First-principles data

According to SCAN, Ge1 Ru1 (P6_3/mmc) (relaxed from the NiAs structure type) (remark: doubtful: it includes the strain energy of another functional's geometry) has a ΔE (vs. P213 phase) of 143.0 meV atom⁻¹.